Calculated properties

1. B4 Co2 Fe3 Ni3 (Cm): r²SCAN (remark: doubtful: it includes the strain energy of another functional's geometry) formation energy referenced to the Amm2 phases of Co$_{5}$Ni$_{3}$B$_{4}$ and Fe$_{5}$Ni$_{3}$B$_{4}$ -13.15 meV/atom